First-principles data

tetragonal RbZn₄P₃ (No. 123)
functional: LAK
formation energy: -0.45 eV/atom

rhombohedral MoF₃ (No. 167), bands: r2scan
functional: constrained RPA (on r2SCAN's bands without spin)
repulsion U in the frontier d bands by constrained RPA: 5.1 eV
Hund's coupling J in the frontier d bands by constrained RPA: 0.40 eV
ratio U/W of the frontier d bands by constrained RPA: 3.68
ratio of the cost of moving an electron between two ions to its orbitals' spread by hopping: 4.54